Simulation summary

r2SCAN+rVV10 run on melt-quenched amorphous S50Sb50 (remark: a learned potential made the glass; its conductivities tend to be high) finished: minimum thermal conductivity at 300 K (Cahill-Pohl model) = 0.31 W/(m K), Cahill-Pohl minimum thermal conductivity at high temperature = 0.31 W/(m K), longitudinal sound velocity = 2.50 km s⁻¹, transverse speed of sound = 1.37 km s⁻¹
r2SCAN+rVV10 run on amorphous Hf62La30Ta8 oxide (remark: a learned potential made the glass) finished: minimum thermal conductivity at 300 K (Cahill-Pohl model) = 0.80 W/(m K), Cahill-Pohl minimum thermal conductivity at high temperature = 0.87 W/(m K), longitudinal sound velocity = 4.36 km s⁻¹, transverse speed of sound = 2.31 km s⁻¹
r2SCAN+rVV10 run on melt-quenched amorphous SiO2-Al2O3-TiO2 (molar ratio 71.1:11.1:17.8) (remark: a learned potential made the glass) finished: minimum thermal conductivity at 300 K (Cahill-Pohl model) = 1.1 W/(m K), Cahill-Pohl minimum thermal conductivity at high temperature = 1.3 W/(m K), longitudinal sound velocity = 6.08 km s⁻¹, transverse speed of sound = 3.54 km s⁻¹
r2SCAN+rVV10 run on melt-quenched amorphous Al2O3-B2O3-ZrO2 (molar ratio 47.6:42.9:9.5) (remark: a learned potential made the glass) finished: minimum thermal conductivity at 300 K (Cahill-Pohl model) = 1.3 W/(m K), Cahill-Pohl minimum thermal conductivity at high temperature = 1.5 W/(m K), longitudinal sound velocity = 6.59 km s⁻¹, transverse speed of sound = 3.63 km s⁻¹
r2SCAN+rVV10 run on amorphous Si30Ge18Te36Se16 (remark: a learned potential made the glass; its conductivities tend to be high) finished: minimum thermal conductivity at 300 K (Cahill-Pohl model) = 0.32 W/(m K), Cahill-Pohl minimum thermal conductivity at high temperature = 0.33 W/(m K), longitudinal sound velocity = 2.74 km s⁻¹, transverse speed of sound = 1.52 km s⁻¹
r2SCAN+rVV10 run on melt-quenched amorphous Ge40S32Se28 (remark: a learned potential made the glass; its conductivities tend to be high) finished: minimum thermal conductivity at 300 K (Cahill-Pohl model) = 0.37 W/(m K), Cahill-Pohl minimum thermal conductivity at high temperature = 0.38 W/(m K), longitudinal sound velocity = 2.83 km s⁻¹, transverse speed of sound = 1.58 km s⁻¹
r2SCAN+rVV10 run on melt-quenched amorphous In2O3-ZnO-ZrO2-HfO2 (molar ratio 19:35.7:27.4:17.9) (remark: a learned potential made the glass) finished: minimum thermal conductivity at 300 K (Cahill-Pohl model) = 0.94 W/(m K), Cahill-Pohl minimum thermal conductivity at high temperature = 1.1 W/(m K), longitudinal sound velocity = 5.14 km s⁻¹, transverse speed of sound = 2.55 km s⁻¹
r2SCAN+rVV10 run on melt-quenched amorphous SiO2-GeO2-SrO (molar ratio 70:20:10) (remark: a learned potential made the glass) finished: minimum thermal conductivity at 300 K (Cahill-Pohl model) = 0.93 W/(m K), Cahill-Pohl minimum thermal conductivity at high temperature = 1.0 W/(m K), longitudinal sound velocity = 5.13 km s⁻¹, transverse speed of sound = 3.05 km s⁻¹
r2SCAN+rVV10 run on melt-quenched amorphous GeO2-PbO (molar ratio 84:16) (remark: a learned potential made the glass) finished: minimum thermal conductivity at 300 K (Cahill-Pohl model) = 0.63 W/(m K), Cahill-Pohl minimum thermal conductivity at high temperature = 0.66 W/(m K), longitudinal sound velocity = 3.43 km s⁻¹, transverse speed of sound = 1.96 km s⁻¹
r2SCAN+rVV10 run on melt-quenched amorphous SiO1.45N0.36 (remark: a learned potential made the glass) finished: minimum thermal conductivity at 300 K (Cahill-Pohl model) = 1.2 W/(m K), Cahill-Pohl minimum thermal conductivity at high temperature = 1.5 W/(m K), longitudinal sound velocity = 6.95 km s⁻¹, transverse speed of sound = 4.12 km s⁻¹
r2SCAN+rVV10 run on melt-quenched amorphous Nb2O5-La2O3-TiO2-SiO2 (molar ratio 50:13.9:19.7:16.4) (remark: a learned potential made the glass) finished: minimum thermal conductivity at 300 K (Cahill-Pohl model) = 0.87 W/(m K), Cahill-Pohl minimum thermal conductivity at high temperature = 0.96 W/(m K), longitudinal sound velocity = 4.83 km s⁻¹, transverse speed of sound = 2.58 km s⁻¹
r2SCAN+rVV10 run on melt-quenched amorphous In0.77Zn0.23O1.385 (remark: a learned potential made the glass) finished: minimum thermal conductivity at 300 K (Cahill-Pohl model) = 0.89 W/(m K), Cahill-Pohl minimum thermal conductivity at high temperature = 0.99 W/(m K), longitudinal sound velocity = 5.00 km s⁻¹, transverse speed of sound = 2.46 km s⁻¹
r2SCAN+rVV10 run on melt-quenched amorphous (TeO2)0.8(Li2O)0.15(Nb2O5)0.05 (remark: a learned potential made the glass) finished: minimum thermal conductivity at 300 K (Cahill-Pohl model) = 0.62 W/(m K), Cahill-Pohl minimum thermal conductivity at high temperature = 0.65 W/(m K), longitudinal sound velocity = 3.33 km s⁻¹, transverse speed of sound = 1.92 km s⁻¹
r2SCAN+rVV10 run on melt-quenched amorphous Te74Si26 (remark: a learned potential made the glass; its conductivities tend to be high) finished: minimum thermal conductivity at 300 K (Cahill-Pohl model) = 0.23 W/(m K), Cahill-Pohl minimum thermal conductivity at high temperature = 0.24 W/(m K), longitudinal sound velocity = 2.20 km s⁻¹, transverse speed of sound = 1.22 km s⁻¹
r2SCAN+rVV10 run on melt-quenched amorphous SnO2-In2O3-Al2O3 (molar ratio 76.5:16.7:6.8) (remark: a learned potential made the glass) finished: minimum thermal conductivity at 300 K (Cahill-Pohl model) = 0.97 W/(m K), Cahill-Pohl minimum thermal conductivity at high temperature = 1.1 W/(m K), longitudinal sound velocity = 5.32 km s⁻¹, transverse speed of sound = 2.69 km s⁻¹
r2SCAN+rVV10 run on melt-quenched amorphous SiO2-Ta2O5-HfO2 (molar ratio 44.6:20.5:34.9) (remark: a learned potential made the glass) finished: minimum thermal conductivity at 300 K (Cahill-Pohl model) = 0.77 W/(m K), Cahill-Pohl minimum thermal conductivity at high temperature = 0.83 W/(m K), longitudinal sound velocity = 4.09 km s⁻¹, transverse speed of sound = 2.35 km s⁻¹
r2SCAN+rVV10 run on a-Si0.66Al0.34O1.544N0.191 (remark: a learned potential made the glass) finished: minimum thermal conductivity at 300 K (Cahill-Pohl model) = 1.2 W/(m K), Cahill-Pohl minimum thermal conductivity at high temperature = 1.4 W/(m K), longitudinal sound velocity = 6.67 km s⁻¹, transverse speed of sound = 3.90 km s⁻¹
r2SCAN+rVV10 run on amorphous GeTe4 (remark: a learned potential made the glass; its conductivities tend to be high) finished: minimum thermal conductivity at 300 K (Cahill-Pohl model) = 0.23 W/(m K), Cahill-Pohl minimum thermal conductivity at high temperature = 0.23 W/(m K), longitudinal sound velocity = 2.14 km s⁻¹, transverse speed of sound = 1.15 km s⁻¹
r2SCAN+rVV10 run on melt-quenched amorphous Si0.64C0.2N0.08H0.08 (mass density 2.580 g cm⁻³) (remark: a learned potential made the glass) finished: minimum thermal conductivity at 300 K (Cahill-Pohl model) = 1.4 W/(m K), Cahill-Pohl minimum thermal conductivity at high temperature = 1.8 W/(m K), longitudinal sound velocity = 8.73 km s⁻¹, transverse speed of sound = 5.18 km s⁻¹
r2SCAN+rVV10 run on melt-quenched amorphous Ta2O5-ZrO2 (molar ratio 55:45) (remark: a learned potential made the glass) finished: minimum thermal conductivity at 300 K (Cahill-Pohl model) = 0.80 W/(m K), Cahill-Pohl minimum thermal conductivity at high temperature = 0.86 W/(m K), longitudinal sound velocity = 4.28 km s⁻¹, transverse speed of sound = 2.26 km s⁻¹
r2SCAN+rVV10 run on melt-quenched amorphous Hf0.79La0.21O1.7N0.13 (remark: a learned potential made the glass) finished: minimum thermal conductivity at 300 K (Cahill-Pohl model) = 0.84 W/(m K), Cahill-Pohl minimum thermal conductivity at high temperature = 0.92 W/(m K), longitudinal sound velocity = 4.66 km s⁻¹, transverse speed of sound = 2.40 km s⁻¹
r2SCAN+rVV10 run on melt-quenched amorphous Se70Te25P5 (remark: a learned potential made the glass; its conductivities tend to be high) finished: minimum thermal conductivity at 300 K (Cahill-Pohl model) = 0.24 W/(m K), Cahill-Pohl minimum thermal conductivity at high temperature = 0.24 W/(m K), longitudinal sound velocity = 2.11 km s⁻¹, transverse speed of sound = 1.10 km s⁻¹
r2SCAN+rVV10 run on melt-quenched amorphous Nb2O5-SiO2-La2O3 (molar ratio 50.8:38.7:10.5) (remark: a learned potential made the glass) finished: minimum thermal conductivity at 300 K (Cahill-Pohl model) = 0.80 W/(m K), Cahill-Pohl minimum thermal conductivity at high temperature = 0.87 W/(m K), longitudinal sound velocity = 4.52 km s⁻¹, transverse speed of sound = 2.44 km s⁻¹
r2SCAN+rVV10 run on melt-quenched amorphous HfO2-Y2O3-SiO2 (molar ratio 80:8.1:11.9) (remark: a learned potential made the glass) finished: minimum thermal conductivity at 300 K (Cahill-Pohl model) = 0.92 W/(m K), Cahill-Pohl minimum thermal conductivity at high temperature = 1.0 W/(m K), longitudinal sound velocity = 4.82 km s⁻¹, transverse speed of sound = 2.54 km s⁻¹